Calculated properties

formula & system & functional & remark & E_ads,nl (nonlocal dispersion part of the adsorption energy) [eV] \\
\hline
InMe3 adsorbed on bare tetragonal SrTiO3(001), TiO2-ended & coverage 0.83 per nm², reacted: split into InCH3 (on O) and 2 × CH3 (on Ti), 2 In-C bonds opened & r2SCAN+rVV10 & the real surface's reconstruction is left out & -0.49 \\